DFT results

[hybrid DFT (HSE06)] wurtzite GaN (space group P63mc), vacancy of Ga next to interstitial H, charge 0, spin 1, about Cs symmetry, nucleus: N with 3 Ga at 1.93 to 1.94 Å, with the most spin, mean of 2 alike: ¹⁴N HFC principal value Aii (lowest in magnitude) = -1.40 MHz, intermediate-magnitude principal value of the ¹⁴N hyperfine tensor = -1.58 MHz, largest-magnitude principal value of the ¹⁴N hyperfine tensor = 55.0 MHz, core-polarization contribution to the ¹⁴N isotropic hyperfine coupling constant = -19.2 MHz
[hybrid DFT (HSE06)] beta-Si3N4 (space group P63/m), P substitutional on Si paired with a N vacancy, charge +1, spin 1/2, on the N site with 3 Si at a mean 1.74 Å, about C1 symmetry, nucleus: N with 1 P at 1.68 Å and 2 Si at 1.75 to 1.77 Å, 1.68 Å from the atom with the most spin (remark: this charge is never the stable one): ¹⁴N HFC principal value Aii (lowest in magnitude) = 12.8 MHz, intermediate-magnitude principal value of the ¹⁴N hyperfine tensor = 13.2 MHz, largest-magnitude principal value of the ¹⁴N hyperfine tensor = 20.1 MHz, core-polarization contribution to the ¹⁴N isotropic hyperfine coupling constant = -1.81 MHz
[hybrid DFT (HSE06)] BN (space group F-43m), N vacancy, charge 0, spin 1/2, about D2d symmetry, nucleus: N with 4 B at 1.53 to 1.56 Å, 1.53 Å from the atom with the most spin, mean of 8 alike: ¹⁴N HFC principal value Aii (lowest in magnitude) = 5.30 MHz, intermediate-magnitude principal value of the ¹⁴N hyperfine tensor = 5.35 MHz, largest-magnitude principal value of the ¹⁴N hyperfine tensor = 8.13 MHz, core-polarization contribution to the ¹⁴N isotropic hyperfine coupling constant = -0.47 MHz
[hybrid DFT (HSE06)] wurtzite AlN (space group P63mc), Cl substitutional on N, charge +1, spin 1/2, about Cs symmetry, nucleus: N with 4 Al at 1.85 to 1.93 Å, 1.85 Å from the atom with the most spin, mean of 2 alike: ¹⁴N HFC principal value Aii (lowest in magnitude) = 30.4 MHz, intermediate-magnitude principal value of the ¹⁴N hyperfine tensor = 30.7 MHz, largest-magnitude principal value of the ¹⁴N hyperfine tensor = 37.6 MHz, core-polarization contribution to the ¹⁴N isotropic hyperfine coupling constant = -1.62 MHz